Simulation summary

Formula, Symmetry, Functional, Remark, Formation energy per atom [eV per atom]
Be3 S1 Te3 Zn1, R3m, optPBE-vdW, -, -0.53
ordered Ba₀.₇₅Sr₀.₂₅O₂, Immm, SOGGA, doubtful: it includes the strain energy of another functional's geometry, -1.96
Au1 La1 Si1, P6̄m2, r2SCAN+D3(BJ), doubtful: it includes the strain energy of another functional's geometry, -0.94
Bi1 Ni1 Zr1, F4̄3m, SCAN+rVV10, doubtful: it includes the strain energy of another functional's geometry, -0.46
Ba4Sr4Ca5, I4/m, SOGGA, doubtful: it includes the strain energy of another functional's geometry, 0.04
Br6 Cu2 Sn1, R3̄, PET-OMAD-S+D3(BJ) (machine-learned potential), -, -0.67
ZrNi2, Fd-3m, mBEEF, -, -0.43
CrCdO6I, P312, PBEsol, not the ground state, -1.08